At the LAK on r2SCAN geometries level, an O atom (neighbours Ga at 1.88 Å (which has 4 O), Ga at 1.88 Å (5 O), In at 2.07 Å (5 O); 3.93 Å from the defect) at an O vacancy (charge 0; the missing O was bonded to 2 In, 1 Ga and 1 Zn; nearest metals Zn at 1.5 Å, In at 1.9 Å, Ga at 2.1 Å, In at 3.0 Å and Ga at 3.6 Å) in amorphous phase of InGaZnO4 (3 K/ps quench) (remark: such values missed their lab check; a learned potential made the glass; includes a lasting rearrangement of the glass) shows a ¹⁷O C_Q of 5.02 MHz and an asymmetry η_Q of the quadrupole coupling tensor of 0.29.